First-principles data

Task: estimate the r²SCAN molecular dynamics result for one impact of a neutral 50 eV Ar atom on initially adsorbate-free p(2×2) asymmetric-dimer Si(100) slab with F added at an areal density of 13.5 nm⁻² (incident 55° off normal, on a line 1.98 Å from F 1.0 Å above the top and 0.81 Å from F 0.9 Å above the top, slab at 0 K, depth measured down from the highest host atom, negative above it) (remark: one trajectory, not a mean).
Answer: distance from the projectile to its nearest atom (at 0.8 fs) 3.25 Å, distance from the projectile to its nearest atom (at 5 fs) 2.76 Å, distance from the projectile to its nearest atom (at 9.2 fs) 2.36 Å, distance from the projectile to its nearest atom (at 13.4 fs) 2.11 Å, distance from the projectile to its nearest atom (at 17.7 fs) 2.08 Å and distance from the projectile to its nearest atom (at 21.9 fs) 2.27 Å

Q: What does r²SCAN molecular dynamics give for one impact of a neutral 35 eV Ar atom on bare TiN(100) (incident along the normal, aimed at a point 0.1 Å from the highest Ti atom, on a line that passes 0.10 Å from Ti 0.2 Å below the top and 0.10 Å from N 2.2 Å below the top, slab at 0 K, depths below the host's highest atom, negative above it) (remark: one trajectory, not a mean)?
A: The distance from the projectile to its nearest atom (at 37.7 fs) is 2.49 Å, the distance from the projectile to its nearest atom (at 55.4 fs) is 3.02 Å, the distance from the projectile to its nearest atom (at 71.8 fs) is 3.23 Å, the distance from the projectile to its nearest atom (at 88.1 fs) is 3.69 Å, the distance from the projectile to its nearest atom (at 104.8 fs) is 4.40 Å and the distance from the projectile to its nearest atom (at 119.7 fs) is 4.62 Å.

Task: estimate the r²SCAN molecular dynamics result for one impact of a neutral 50 eV Ar atom on clean W(110) (55° off-normal incidence, aimed along a line 1.26 Å from one top-layer W atom and 1.01 Å from another, substrate temperature 0 K, depths relative to the highest substrate atom, negative above it) (remark: one trajectory, not a mean).
Answer: distance from the projectile to its nearest atom (at 0.8 fs) 4.30 Å, distance from the projectile to its nearest atom (at 5 fs) 3.81 Å, distance from the projectile to its nearest atom (at 9.2 fs) 3.37 Å, distance from the projectile to its nearest atom (at 13.4 fs) 3.01 Å, distance from the projectile to its nearest atom (at 17.6 fs) 2.76 Å and distance from the projectile to its nearest atom (at 21.8 fs) 2.65 Å

Q: What does r²SCAN molecular dynamics give for one impact of a neutral 50 eV Ne atom on HfO2(-111) (monoclinic, fluorinated, 18.3 F/nm²) (normal incidence at 0 K, aimed 0.1 Å off the highest Hf, the path missing an F 1.8 Å above the top by 0.54 Å and a top-level Hf by 0.10 Å, z measured downward from the host's highest atom, negative above it) (remark: one trajectory, not a mean)?
A: The distance from the projectile to its nearest atom (at 26 fs) is 1.66 Å, the distance from the projectile to its nearest atom (at 46.9 fs) is 2.05 Å, the distance from the projectile to its nearest atom (at 66.9 fs) is 2.24 Å, the distance from the projectile to its nearest atom (at 80.2 fs) is 2.30 Å and the distance from the projectile to its nearest atom (at 100 fs) is 3.15 Å.

Q: What does r²SCAN molecular dynamics give for one impact of a neutral 25 eV Ar atom on amorphous SiO2 with 4.1 Si-CH3 per nm² (incident along the surface normal, on a trajectory passing 1.54 Å from the O atom 3.2 Å below the top and 1.40 Å from the O atom 5.8 Å below the top, substrate at 0 K, depth measured down from the topmost host atom, negative above it) (remark: one trajectory, not a mean; a learned potential made the glass)?
A: The distance from the projectile to its nearest atom (at 36.7 fs) is 2.21 Å, the distance from the projectile to its nearest atom (at 42.9 fs) is 1.94 Å, the distance from the projectile to its nearest atom (at 72.2 fs) is 1.69 Å, the distance from the projectile to its nearest atom (at 106.7 fs) is 2.51 Å, the distance from the projectile to its nearest atom (at 243.2 fs) is 2.43 Å and the distance from the projectile to its nearest atom (at 340.7 fs) is 2.31 Å.